compound  space group  case  functional  remark  result
ruthenium aluminide  Pm-3m  Mn–Mn solute pair (both atoms on Al lattice sites), CsCl-type structure, 108-site supercell, pair separation 5.18 Å (ideal site separation 5.17 Å), 1 shared host neighbour, parallel moments  r2SCAN  not checked against measurements  energy of another magnetic state above this one (with antiparallel moments) 0.047 eV
titanium nitride  Fm-3m  Cd(i) migration  r2SCAN  not checked against measurements  migration barrier (in all three dimensions) 0.51 eV; solution energy at the highest saddle (against bulk Cd) 14.83 eV
amorphous gallium-zinc oxide (2:1 Ga:Zn)  -  Ga atom (bonded to 4 O at 1.83 to 1.91 Å), quenched, defect-free, sample ID 8  HSE06 on r2SCAN geometries  such values missed their lab check; a learned potential made the glass  quadrupole coupling C_Q of ⁷¹Ga 21.8 MHz
hafnium carbide  Fm-3m  vacancy-assisted cadmium migration, substitutional on the Hf site, paired with V_Hf  optB86b-vdW on r2SCAN geometries  not checked against measurements; a lower resting form isn't counted  solute-vacancy binding energy (positive if they attract) 2.36 eV
amorphous Ga-Zn oxide (Ga:Zn = 1:5)  -  O atom (bonded to 1 Ga and 3 Zn; 2.86 Å from the defect) at interstitial H (charge -1; as H on metal; nearest metals Zn at 1.8 Å, Zn at 1.8 Å, Zn at 2.6 Å, Zn at 2.8 Å and Zn at 2.8 Å)  r2SCAN  not checked against measurements; a learned potential made the glass; usually not the lowest form at this charge; without the cell's charged background, about 0.2 eV higher per unit of positive charge; with the core hole its sign may differ  initial-state O 1s binding-energy shift (relative to its element's mean in the defect-free film) -0.09 eV; initial-state O 1s binding-energy shift (relative to the same atom without the defect) -0.26 eV
α-cristobalite SiO2(101) with 4.9 F per nm²  -  one impact of a neutral 25 eV Ar atom, incident along the normal, on a line that passes 0.67 Å from F 0.9 Å above the top and 1.21 Å from Si 0.6 Å below the top, slab at 0 K, depths below the host's highest atom, negative above it  r2SCAN molecular dynamics  one trajectory, not a mean  gain in potential energy (at 1.2 fs) -0.01 eV; gain in potential energy (at 7.1 fs) 0.13 eV; gain in potential energy (at 13 fs) 1.66 eV; gain in potential energy (at 20.4 fs) 8.96 eV; gain in potential energy (at 31.6 fs) 5.70 eV; gain in potential energy (at 42.7 fs) 7.88 eV
clean AlN(10-10)  -  C atom (bonded to F and 2 C, and to Al of the surface) of intact adsorbed hexafluorobutadiene, at a coverage of 1.08/nm²  HSE06 ΔSCF on r2SCAN+rVV10 geometries  not checked against measurements; at best metastable, as a reacted form is lower  core-level C 1s binding-energy shift (relative to C bonded to 2 C and F in gaseous C4F6) -2.82 eV
GaEt3 adsorbed on hydroxylated monoclinic HfO2(001), with 7.6 bridging OH per nm²  -  coverage 0.95 per nm², intact  ωB97M-V//r2SCAN+rVV10  not checked against measurements  adsorption energy (negative if bound) -1.46 eV
second intermediate in the aqueous cleavage of the Si-O bond of SiF3-OHf(OH)3 (a cluster model of a silicate of Hf) by HF  -  3 further explicit waters, etchant at 1 mol/L, associative path; at this point: adduct  ωB97M-V/SMD//B3LYP-D4  -  Si-O Wiberg bond order (bond to the leaving group) 0.63; intrinsic atomic orbital charge on the central Si 2.06 e; intrinsic atomic orbital charge on the leaving O -0.83 e
hydroxylated MgO(111), with 13.1 bridging OH per nm²  -  reaction O-H* + O-Mg(EtCp)* → (O)2Mg* + EtCpH (later ligand exchange; following O-H* + Mg(EtCp)2 → O-Mg(EtCp)* + EtCpH; the grafted Mg is bonded to one O and two OH of the surface), 0.91 nm² surface cell  rev-vdW-DF2//r2SCAN+rVV10  r2SCAN+rVV10 missed its lab check on barriers; no saddle was found  activation barrier 2.49 eV
HfOsP  P-62m  -  r2SCAN + spin-orbit coupling  not checked against measurements; the lattice has imaginary phonons at 295 K in one or more functionals  ballistic conductance per area (across the (0001) plane) 0.595 ×10¹⁵ S/m²; ballistic conductance per area (across the (10-10) plane) 0.250 ×10¹⁵ S/m²; ballistic conductance per area (across the (11-20) plane) 0.244 ×10¹⁵ S/m²; ballistic conductance per area (across the (10-11) plane) 0.517 ×10¹⁵ S/m²; ballistic conductance per area (mean over all planes) 0.397 ×10¹⁵ S/m²
4H-silicon carbide  P63mc  vanadium-for-silicon substitution paired with hydrogen in an interstitial position, 4H polytype, charge -1, nearly C3v symmetry, local vibrational mode: the 2nd highest of 3  RPBE at r2SCAN's lattice  -  harmonic wavenumber 1232 cm-1
added oxygen atom in amorphous Ni50Zr50  -  average over structural realizations  r2SCAN on a learned potential's geometries  a learned potential made the glass; too high, as those sites weren't relaxed in DFT  median energy of its other sites above the most stable 1.70 eV
bare CoSi2(111), ending in a Si-Co-Si trilayer  -  Br atom (in Br2Si; bonded to Si; one of 2 alike) of reacted SiBr4 (split into Br2Si (on Co and Si) and 2 × Br (on Co and Si)), coverage 0.91 per nm²  r2SCAN ΔSCF on r2SCAN+rVV10 geometries  its lab check passed, but had no case like this; other products may be lower  core-level Br 3d5/2 binding energy (from the Fermi level, calibrated to one measured line) 68.86 eV
amorphous Ga-Zn oxide (Ga:Zn = 5:1)  -  O atom (bonded to 3 Ga at 1.82 to 1.93 Å), defect-free, quenched sample 7  HSE06 on r2SCAN geometries  such values missed their lab check; a learned potential made the glass  quadrupole coupling C_Q of ¹⁷O 6.55 MHz
crystalline SrF2  Fm-3m  etch reaction SrF2(s) + 2 Hacnac(g) → Sr(acnac)2(g) + 2 HF(g) (acnac = 4-iminopent-2-en-2-olate)  HSE06-D3(BJ)//r2SCAN+rVV10  only r2SCAN+rVV10 has a lab check's verdict  overall reaction energy per atom removed 4.42 eV